Ti6InSn (space group Pmm2) (1 + 1 superlattice) was studied in r2SCAN meta-GGA, where its mean nearest-neighbour (NN) distance of tin for a coordination number of 12 equals 2.944 angstrom.